DFT results

[r²SCAN+rVV10] NaMnScTe3 in No. 63: separation of the two highest valence bands in the VBM spin channel = 0.00 eV
[DFT (r2SCAN)] La3TcO6(BO3) in No. 173: separation of the two highest valence bands in the VBM spin channel = 0.00 eV
[r²SCAN+U] RaMn(PO4)2 in No. 12: separation of the two highest valence bands in the VBM spin channel = 0.02 eV
[r²SCAN+U] Ca2TiReO6 in No. 11: separation of the two highest valence bands in the VBM spin channel = 0.00 eV
[DFT (r2SCAN)] CaEu2V2O8 in No. 166: separation of the two highest valence bands in the VBM spin channel = 0.00 eV
[r²SCAN+U+rVV10] RbKFeBr4 in No. 2: separation of the two highest valence bands in the VBM spin channel = 0.00 eV
[r²SCAN+rVV10] K4Ce3PmS8 in No. 166: separation of the two highest valence bands in the VBM spin channel = 0.00 eV, E_VBM − E_VBM(opposite spin) = 2.04 eV
[r²SCAN+U] LiCeSnCl6 in No. 163: separation of the two highest valence bands in the VBM spin channel = 0.00 eV, E_VBM − E_VBM(opposite spin) = 0.68 eV
[r²SCAN+U+rVV10] Cs2Ag2MnCl6 in C2/m: separation of the two highest valence bands in the VBM spin channel = 0.19 eV
[DFT (r2SCAN)] CaRuF5 in No. 15: separation of the two highest valence bands in the VBM spin channel = 0.00 eV
[r²SCAN+U] Cu2CoCl4 in No. 121: separation of the two highest valence bands in the VBM spin channel = 0.00 eV
[r²SCAN+rVV10] SrEuI2F2 in No. 99: separation of the two highest valence bands in the VBM spin channel = 0.00 eV